Computed values

r2SCAN+rVV10//rev-vdW-DF2 gives the reaction MoH2(EtCp)2* → MoH2(cyclo[C(CHCH3)CHCHCHCH])(EtCp)* + H* on Mo(110) precovered with 9.1 NH per nm² (in-plane cell area 1.75 nm²) (remark: the same calculation in rev-vdW-DF2 missed its lab check on clean surfaces' barriers; the layer has a lower arrangement that the search missed; the layer rearranges into a higher form than its reference, and a lower one may exist) an energy of the transition state relative to the gas-phase reactant of -2.29 eV and an energy of the transition state less that on the clean surface, both relative to the gas of 2.63 eV.

r2SCAN on HSE06 geometries predicts that a mercury dopant on a gallium site in monoclinic Ga2O3 (charge 0, spin 1/2, on the Ga site with 6 O at a mean 2.00 Å, about C1 symmetry, nucleus: O with 3 Ga at 1.87 to 2.10 Å and 1 Hg at 2.23 Å, 2.23 Å from the atom with the most spin) has a quadrupole coupling eQVzz/h of ¹⁷O of -2.31 MHz and a net spin on the atom (in its Voronoi cell) of 0.140 electrons.

binary-encounter-Bethe (BEB) theory on G0W0 levels//ωB97X-D3(BJ) predicts that gaseous Rh(CO)(NH3) (name: ammine(carbonyl)rhodium) (remark: not checked against measurements) has an electron-impact ionization rate coefficient (Maxwellian electrons, kT = 2 eV) of 1.5e-15 m³/s, an electron-impact ionization rate coefficient (Maxwellian electrons, kT = 3 eV) of 7.2e-15 m³/s, an electron-impact ionization rate coefficient (Maxwellian electrons, kT = 5 eV) of 3.1e-14 m³/s and an electron-impact ionization rate coefficient (Maxwellian electrons, kT = 10 eV) of 1.2e-13 m³/s.

DFT (r2SCAN) gives substitutional Au on the Ta site in amorphous Ta39Al14N47 (averaged over the different sites) (remark: a learned potential made the glass) a Bader charge of Au of -0.83 e, a Bader volume of Au of 21.9 Å³, a magnetic moment of Au of 0 μB and a distance from Au to its nearest atom of 2.23 Å.